Calculated properties

Q: What does DFT-r2SCAN give for the (001) surface of monoclinic NbO2 (niobium dioxide) (C2/m) (18.9 Å slab)?
A: The work function φ is 2.49 eV.

Q: What does optB88-vdW give for the (100) surface of orthorhombic ordered Hf0.5Ti0.5Si (Pmn2_1) (7.4 Å slab)?
A: The work function φ is 4.01 eV.

Q: What does DFT-r2SCAN give for the (110) surface of Fe2CoNi (Pmmm) (4.0 Å film)?
A: The work function φ is 4.89 eV.

Task: estimate the DFT (LDA) result for a sheet of NbWO4 (Cm) (1 layer).
Answer: work function φ 7.49 eV

Task: estimate the DFT-r2SCAN result for the (100) surface of monoclinic Ru2CuAl6 (C2/m) (8.4 Å slab).
Answer: work function φ 3.87 eV

Q: What does DFT-PBEsol give for the (10-10) surface of rhombohedral NiFe (R-3m) (5.8 Å slab)?
A: The work function φ is 4.65 eV.

Q: What does DFT-PBE give for the (001) surface of cubic PdSi (palladium monosilicide) (P2_13) (9.8 Å slab)?
A: The work function φ is 4.59 eV.

Task: estimate the DFT-PBEsol result for the (110) surface of CsCl-type ruthenium monosilicide (Pm-3m) (4.1 Å slab).
Answer: work function φ 4.89 eV

Task: estimate the DFT-PBEsol result for the (10-10) surface of hexagonal ZrTi2 (P6/mmm) (12.1 Å slab).
Answer: work function φ 3.60 eV

Q: What does vdW-DF-C09 give for the (100) surface of monoclinic NiCu (C2/m) (12.1 Å slab)?
A: The work function φ is 5.17 eV.

Q: What does DFT-PBEsol give for the (110) surface of tetragonal Co2FeAl (P4/mmm) (6.1 Å slab)?
A: The work function φ is 4.66 eV.

Task: estimate the PW91 result for the (010) surface of monoclinic IrPd3 (P2_1/m) (5.8 Å slab).
Answer: work function φ 5.20 eV